Simulation summary

HfGe$_{5}$N$_{8}$ in No. 82; PBEsol (remark: doubtful); harmonic mean of the directional hole effective masses 1.068 m_0
BaSrI$_{3}$Cl in No. 160; r2SCAN; harmonic mean of the directional hole effective masses 0.996 m_0; maximum zone-centre vibrational frequency of the computational cell 133.5 1/cm
NaCaAsO$_{4}$ in No. 82; r2SCAN (remark: doubtful); harmonic mean of the directional hole effective masses 9.263 m_0
Ba2AgP in R3m; WC; harmonic mean of the directional hole effective masses 0.885 m_0
MgTl$_{2}$S$_{4}$ in No. 166; r²SCAN+D3(BJ) (remark: doubtful); harmonic mean of the directional hole effective masses 2.369 m_0
Cd$_{2}$MgSTe$_{2}$ in No. 156; r2SCAN; harmonic mean of the directional hole effective masses 0.318 m_0
BaScAgTe3 in Cmcm; r²SCAN+D3(BJ)-ATM; harmonic mean of the directional hole effective masses 0.302 m_0
ZrPtO4 in I41md; MS-B86bl; harmonic mean of the directional hole effective masses 1.623 m_0
NaYIn2Br6 in R3; r²SCAN+rVV10; harmonic mean of the directional hole effective masses 1.899 m_0
LaAuOSe in No. 129; vdW-DF-C09; harmonic mean of the directional hole effective masses 0.347 m_0
ScIn$_{3}$O$_{6}$ in No. 146; LDA (remark: doubtful); harmonic mean of the directional hole effective masses 1.900 m_0
Hf3Sn2SSe9 in P3m1; vdW-DF2; harmonic mean of the directional hole effective masses 0.344 m_0